DFT results

monoclinic Rh₆PtGa in C2/m, #12, neutral vacant Ga site (VGa), periodic cell with 32 atoms by HISS -> density of electronic states g(E) within roughly 0.4 eV on either side of the Fermi level 0.721 states/eV per atom
hexagonal Y₃Rh₃In₂ in P6₃/mcm, #193, Sn incorporated on the In sublattice (SnIn), 1 out of 8 by HSE06 -> energy of substitution -0.18 eV
(010) orthorhombic Ca₂ZrO₄ surface in Pbam, #55, 4.9 Å slab by HSEsol -> VBM depth below vacuum 5.81 eV
rock-salt PbSe, Ca incorporated on the Pb sublattice (CaPb), 1 out of 16 by r²SCAN+SOC -> energy of substitution -3.34 eV
orthorhombic Sc₂SiS in Cmcm, #63, neutral Si interstitial (Siᵢ), pure-element reservoirs, 32-atom supercell by PBEsol -> defect formation energy 4.37 eV
Hf2Zr3S7Se3 in Cm by r²SCAN+rVV10 -> V/N 23.5 Å³/atom
monoclinic Li₃VF₆, neutral vanadium on the Li site (site 5 of 5), pure-element reservoirs, 60-atom supercell by PBEsol -> defect formation energy 2.87 eV
CsRbNaYCl6 in F-43m by LDA (remark: doubtful) -> harmonic average of the effective mass of holes over crystal directions 1.517 m_0
cubic RbBaHgBi in F4̄3m, #216, neutral Hg on the Ba site (HgBa), periodic cell with 32 atoms by r²SCAN+D4 -> calculated maximum gap around the Fermi energy 0.663 eV, calculated energy separation between the highest filled and lowest empty states 0.346 eV
(110) orthorhombic Co₄PdNi surface in Amm2, #38, 4.3 Å slab by PET-OMat-S (machine-learned potential) -> E_surf 2.17 J m-2
Sc2BiSe in R3m by MS-PBEl -> density of electronic states g(E) within roughly 0.2 eV on either side of the Fermi level 0.607 states/eV per atom, mean magnitude of the group velocity on the Fermi surface 3.349 10⁵ m/s
cubic K₃WS₄ in I4̄3m, #217, neutral vacant W site (VW), periodic cell with 32 atoms by HISS (remark: doubtful: the average over energy may be far from the value at the Fermi level itself, and can even change the other way) -> density of electronic states g(E) within roughly 0.4 eV on either side of the Fermi level 0.262 states/eV per atom